First-principles data

InAl₃As₄ (space group P3m1, No. 156) / SOGGA / lowest optical phonon at the zone centre (negative if imaginary) 39.61 cm⁻¹
Hf₃TiC₄ (space group Pm3̄m, No. 221) / LDA / formation energy -0.94 eV/atom
Hf₂WTiSi₄ (space group Pmm2, No. 25) / MACE-MPA-0 (machine-learned potential) (remark: doubtful: it relaxed to a cell whose proportions differ from the given one's by over 8%; without LO-TO splitting) / highest zone-center phonon frequency 328 cm-1
CsLiMgS₂ (space group C2/m, No. 12) / HSE06 / density 3.012 g/cm³ / mean distance to the nearest neighbour 2.659 Å / lattice constant a 13.38 Å / lattice constant b 4.140 Å / lattice constant c 10.43 Å / β of the conventional cell 119.4 °
Na₄SrAs₂ (space group R3̄m, No. 166) / r²SCAN+SOC / formation energy -0.74 eV/atom
BaSr₂O₃ (space group Immm, No. 71) / HSE06 / formation energy -2.51 eV/atom
cobalt monogermanide (space group P6/mmm, No. 191) / HISS / volume 13.0 Å³/atom
RbMgSb (space group P4/nmm) / PBEsol / mean electron effective mass 0.28 m_e